Ba4BiP in P4/mmm, neutral Bi-on-Ba antisite (Bi_Ba), 24-atom cell
functional: PBEsol
near-Fermi-level density of states (DOS, window half-width ≈ 0.4 eV): 0.628 states/eV per atom